DFT results

Q: What does BEEF-vdW give for Fe2CoSn (F-43m)?
A: The stiffness matrix element C12 is 129.8 GPa, the stiffness matrix element C44 is 98.21 GPa, the largest atomic spin magnetic moment is 2.740 μ_B, the νH is 0.324, the polycrystalline longitudinal sound velocity is 5.064 km/s and the polycrystalline transverse sound velocity is 2.587 km/s.

Task: estimate the GGA-PBEsol result for Co1 Fe1 Pb1 Ta1 (F-43m, no. 216).
Answer: stiffness matrix element C12 164.4 GPa, stiffness matrix element C44 84.85 GPa, largest atomic spin magnetic moment 1.244 μ_B, νH 0.345, polycrystalline longitudinal sound velocity 4.504 km/s and polycrystalline transverse sound velocity 2.192 km/s

Q: What does GGA-PBEsol give for Cr1 Cu2 Pd1 (P4/mmm, no. 123)?
A: The stiffness matrix element C12 is 133.5 GPa, the stiffness matrix element C13 is 142.0 GPa, the stiffness matrix element C33 is 198.9 GPa, the stiffness matrix element C44 is 101.0 GPa, the largest atomic spin magnetic moment is 3.324 μ_B and the νH is 0.331.

Task: estimate the DFT-LDA result for Fe1 Ga1 (Pm-3m, no. 221).
Answer: stiffness matrix element C12 181.1 GPa, stiffness matrix element C44 146.1 GPa, largest atomic spin magnetic moment 0.639 μ_B, νH 0.302, polycrystalline longitudinal sound velocity 6.183 km/s and polycrystalline transverse sound velocity 3.296 km/s